Calculated properties

- Zn₃Ga₂O₆ (space group R3m): r2SCAN meta-GGA lattice constant a 3.185 Å, lattice parameter c 41.49 Å, D_calc 5.898 g cm⁻³, ⟨d_NN⟩ 1.949 Å